Computed values

formula	space group	case	theory	remark	result
Ba2 Mn1 Se5 Zr1	Cmc2_1	-	r²SCAN+rVV10	-	energy separation to the next valence band of the same spin 0.00 eV
YNiGa4	Cmcm	-	r²SCAN	-	CIELAB lightness 82; a* value 1; CIELAB b* (+ yellow, − blue) 0.00; CIELAB chroma C* 1
TlPbMnCl6	P1	-	r²SCAN+U+rVV10 shifted to the HSE06 gap	-	theoretical absorption onset relative to the band gap 0.04 eV; optical absorption edge at 10 μm⁻¹ (direct transitions only) 3.05 eV; α at 589 nm (direct transitions only) 3.1 per μm; limiting efficiency of a 0.5-micrometre-thick solar cell based on the direct absorption spectrum 26.6 %
Ir1 Pt3 Sc2 Sn4	P-4m2	119Sn Mössbauer parameters	r²SCAN	-	⟨δ⟩ relative to CaSnO3 or SnO2 1.49 mm/s
C6H10Cl2N2	C2/c	-	r²SCAN + SOC	-	valence-band spin splitting 0.00 meV; spin-splitting parameter α of the valence band 0.00 eV Å; magnitude of the conduction-band spin splitting 0.00 meV; linear spin-splitting coefficient of the conduction band 0.00 eV Å
Mg2 Si2 Zn1	P-1	-	r²SCAN	-	ε_2 at 0.5 eV excluding the intraband (Drude) term 24; ε_2 at 0.75 eV excluding the intraband (Drude) term 28; ε_2 at 1 eV excluding the intraband (Drude) term 19; ε_2 at 1.25 eV excluding the intraband (Drude) term 18; ε_2 at 1.5 eV excluding the intraband (Drude) term 19; ε_2 at 2 eV excluding the intraband (Drude) term 28
Au9 Bi2 Ca1	P6_3/mmc	-	r²SCAN	-	ε_2 at 3 eV excluding the intraband (Drude) term 15; ε_2 at 5 eV excluding the intraband (Drude) term 5.5
Ca3Ge	Cmcm	-	r²SCAN	-	shear elastic modulus 18.3 GPa; elastic modulus 45.2 GPa; Poisson's ratio ν 0.23; density 2.43 g cm⁻³; bulk modulus 27.2 GPa; A^U 0.57
Cu1 P4 Si3	Fmm2	-	r²SCAN	metallic, and in good metals electrons carry most of the heat	ratio of bulk modulus to shear modulus 2.08; compressional wave velocity 7.19 km s⁻¹; sound velocity v_T (shear mode) 3.89 km s⁻¹; Debye velocity 4.35 km s⁻¹; T_Debye 495 K; theoretical minimum κ_L 1.2 W m⁻¹ K⁻¹
Ag1 Al1	R-3m	-	r²SCAN	-	hyperbolic bandwidth 0.00 eV; ⟨ε_2^inter⟩ (800–2500 nm) 57
SrRuO3	P21/m	-	r²SCAN	-	average Bader volume of Sr 15.6 Å3; average Bader volume of Ru 11.2 Å3; average Bader volume of O 12.8 Å3
Na2AsS3	C2/m	-	r²SCAN + SOC	-	valence-band spin splitting 0.00 meV; spin-splitting parameter α of the valence band 0.00 eV Å; magnitude of the conduction-band spin splitting 0.00 meV; linear spin-splitting coefficient of the conduction band 0.00 eV Å
AgAuAl2Te4	I-42m	-	r²SCAN+rVV10	-	hydrostatic pressure coefficient of the energy gap 74.0 meV/GPa; theoretical band gap volume deformation potential -4.04 eV; theoretical change in the smallest direct energy gap per unit volumetric strain -4.04 eV; bulk modulus 54.6 GPa
As2 Cs3 Er1 O8	P-3m1	-	r²SCAN	-	4p-projected electron count per As site in the occupied bands 1.2; occupied As 4p band center relative to the valence band maximum -4.15 eV; 2p-projected electron count per O site in the occupied bands 5.0; occupied O 2p band center relative to the valence band maximum -1.74 eV
Zr5NiAs3	P63/mcm	-	r²SCAN	-	CIELAB lightness 77; a* value -2; CIELAB b* (+ yellow, − blue) 7; CIELAB chroma C* 7
C14H20O3S	C2	-	r²SCAN+rVV10	-	average electron effective mass 7.60 m₀
Mo4 Nb1 W3	Pmmm	-	r²SCAN	-	elastic stiffness C11 497 GPa; elastic stiffness C12 167 GPa; elastic stiffness C13 167 GPa; elastic stiffness C22 445 GPa; elastic stiffness C23 223 GPa; elastic stiffness C33 440 GPa
Nb2 Si1 V3	R-3m	-	r²SCAN	-	CIELAB lightness 83; a* value -2; CIELAB b* (+ yellow, − blue) 6; CIELAB chroma C* 6
TlAlSiO4	Pnma	-	r²SCAN	-	ratio of bulk modulus to shear modulus 1.85; compressional wave velocity 4.61 km s⁻¹; sound velocity v_T (shear mode) 2.58 km s⁻¹; Debye velocity 2.88 km s⁻¹; T_Debye 347 K; theoretical minimum κ_L 0.89 W m⁻¹ K⁻¹
Al3 Ca2 Pd4	Cmce	-	r²SCAN	-	ε_2 at 0.5 eV excluding the intraband (Drude) term 113; ε_2 at 0.75 eV excluding the intraband (Drude) term 68; ε_2 at 1 eV excluding the intraband (Drude) term 36; ε_2 at 1.25 eV excluding the intraband (Drude) term 26; ε_2 at 1.5 eV excluding the intraband (Drude) term 19; ε_2 at 2 eV excluding the intraband (Drude) term 12
C6H4B2O4	Pbca	-	r²SCAN+rVV10	-	formation energy per atom -0.63 eV atom⁻¹
As1 Ni2 Pd1	Cmcm	-	r²SCAN	-	shear elastic modulus 45.9 GPa; elastic modulus 127 GPa; Poisson's ratio ν 0.38; density 9.61 g cm⁻³; bulk modulus 178 GPa; A^U 0.76
Ca3 Ni8 Zn1	R3m	-	r²SCAN	-	Ca 3d partial density of states at the Fermi level per eV per Ca atom 0.20; Ni 3d partial density of states at the Fermi level per eV per Ni atom 0.79; Zn 3d partial density of states at the Fermi level per eV per Zn atom 0.004
Al3 Au1 Ba2	Fmmm	-	r²SCAN	-	ε_2 at 3 eV excluding the intraband (Drude) term 6.7; ε_2 at 5 eV excluding the intraband (Drude) term 6.0